First-principles data

AgBiTe2 (R-3m) by r²SCAN+rVV10 => shear modulus 21.3 GPa, Young's modulus 56.7 GPa
VCoAs (Pnma) by r2SCAN => shear modulus 107 GPa, Young's modulus 266 GPa